HSE06 with spin-orbit coupling where it matters, at 300 K gives Al2As3GaSi2 (space group P6_3mc) a density-of-states mass of the electrons in HSE06 of 2.05 mₑ. HSE06 with spin-orbit coupling where it matters, at 300 K predicts that N2SnZn (space group Pmc2_1) has a density-of-states mass of the electrons in HSE06 of 0.12 mₑ. HSE gives HgLi2O4Si (space group I-42m) a density-of-states mass of the electrons in HSE06 of 0.38 mₑ, a complexity factor of the electrons in HSE06 of 1, an electron mass in HSE06, in the lightest direction of 0.35 mₑ, an electron mass in HSE06, in the heaviest direction of 0.48 mₑ, an assured complexity factor of the electrons in HSE06 of 1 and an assured density-of-states mass of the electrons in HSE06 of 0.38 mₑ. HSE06 with spin-orbit coupling where it matters, at 300 K gives Bi2O5Ti (space group Cmc2_1) (carriers: electrons) a density-of-states mass of the electrons in HSE06 of 0.53 mₑ. HSE predicts that Bi2S3 (space group C2/m) has a density-of-states mass of the electrons in HSE06 of 0.82 mₑ, a complexity factor of the electrons in HSE06 of 3.1, an electron mass in HSE06, in the lightest direction of 0.24 mₑ, an electron mass in HSE06, in the heaviest direction of 3.59 mₑ, a least vertical distance from the electrons' band to the next, near its edge, in HSE06 of 0.58 eV and an assured complexity factor of the electrons in HSE06 of 3.1. HSE06 with spin-orbit coupling where it matters, at 300 K predicts that GaPSZn (space group Pmm2) has a density-of-states mass of the electrons in HSE06 of 0.25 mₑ. HSE06 with spin-orbit coupling where it matters, at 300 K predicts that Al2C7N2Si7 (space group Pmn2_1) has a density-of-states mass of the electrons in HSE06 of 0.59 mₑ. HSE06 with spin-orbit coupling where it matters, at 300 K predicts that gamma-GeTe (space group Pnma) (carriers: electrons) has a density-of-states mass of the electrons in HSE06 of 0.53 mₑ. HSE06 with spin-orbit coupling where it matters, at 300 K predicts that AuSbSe (space group Pca2_1) has a density-of-states mass of the electrons in HSE06 of 0.47 mₑ. HSE gives Ag2BeO4Si (space group Pc) a density-of-states mass of the electrons in HSE06 of 0.44 mₑ, a complexity factor of the electrons in HSE06 of 1, an electron mass in HSE06, in the lightest direction of 0.38 mₑ, an electron mass in HSE06, in the heaviest direction of 0.51 mₑ, an assured complexity factor of the electrons in HSE06 of 1 and an assured density-of-states mass of the electrons in HSE06 of 0.44 mₑ. HSE06 with spin-orbit coupling where it matters, at 300 K gives BiLiSe2 (space group Fd-3m) a density-of-states mass of the electrons in HSE06 of 0.76 mₑ. HSE06 with spin-orbit coupling where it matters, at 300 K gives GaSiTe (space group R-3m) a density-of-states mass of the electrons in HSE06 of 0.88 mₑ. HSE06 with spin-orbit coupling where it matters, at 300 K gives BeLiP (space group P4/nmm) a density-of-states mass of the electrons in HSE06 of 0.42 mₑ. HSE06 with spin-orbit coupling where it matters, at 300 K gives GeSbTe3 (space group R-3) (carriers: both) a density-of-states mass of the electrons in HSE06 of 0.15 mₑ and a density-of-states mass of the holes in HSE06 of 2.17 mₑ. HSE06 with spin-orbit coupling where it matters, at 300 K gives As2Be4Se3Si (space group I-4m2) a density-of-states mass of the electrons in HSE06 of 0.54 mₑ. HSE06 with spin-orbit coupling where it matters, at 300 K gives TlBa2NbO6 (space group R-3) (carriers: electrons) a density-of-states mass of the electrons in HSE06 of 0.74 mₑ. HSE06 with spin-orbit coupling where it matters, at 300 K predicts that Cu2GaP3S3Si2Zn (space group P3_1) has a density-of-states mass of the electrons in HSE06 of 1.30 mₑ. HSE06 with spin-orbit coupling where it matters, at 300 K gives ordered AlGe0.5Si0.5Te (space group R3m) a density-of-states mass of the electrons in HSE06 of 1.65 mₑ. HSE06 with spin-orbit coupling where it matters, at 300 K gives GeIn2Se (space group I-42d) (carriers: electrons) a density-of-states mass of the electrons in HSE06 of 0.03 mₑ. HSE06 with spin-orbit coupling where it matters, at 300 K predicts that Ga2GeN4Zn (space group Pmn2_1) has a density-of-states mass of the electrons in HSE06 of 0.21 mₑ. HSE06 with spin-orbit coupling where it matters, at 300 K predicts that ordered BaMg1.5Cd0.5As2 (space group C222) (carriers: both) has a density-of-states mass of the electrons in HSE06 of 0.65 mₑ and a density-of-states mass of the holes in HSE06 of 0.62 mₑ. HSE06 with spin-orbit coupling where it matters, at 300 K predicts that Sb2TeSe2 (space group Pnma) (carriers: electrons) has a density-of-states mass of the electrons in HSE06 of 0.71 mₑ. HSE06 with spin-orbit coupling where it matters, at 300 K predicts that GeRuS (space group Pmn2_1) has a density-of-states mass of the electrons in HSE06 of 0.86 mₑ. HSE predicts that BeLiSb (space group R3m) has a density-of-states mass of the electrons in HSE06 of 2.14 mₑ, a complexity factor of the electrons in HSE06 of 13.2, an electron mass in HSE06, in the lightest direction of 0.28 mₑ, an electron mass in HSE06, in the heaviest direction of 1.30 mₑ, a least vertical distance from the electrons' band to the next, near its edge, in HSE06 of 0.26 eV and an assured complexity factor of the electrons in HSE06 of 13.2.